Calculated properties

With HSE, we obtain for Fe2As2SbP (C2/m) a computed bandgap energy of 0.93 eV.
With r²SCAN, we obtain for the CaAg2S2(11-20) surface (P-3m1) (10.3 Å thick film) a computed bandgap energy of 1.37 eV.
Calculations on the Sc4BBrCl4(010) surface (C2/m) (3.6 Å thick film) with vdW-DF3-opt2 (remark: doubtful: the gap is so narrow that the bands may be crossed or inverted) yield a computed bandgap energy of 0.10 eV.
With r²SCAN+rVV10, we obtain for Zn3Cd3SnGe5As12 (P1) a computed bandgap energy of 0.23 eV.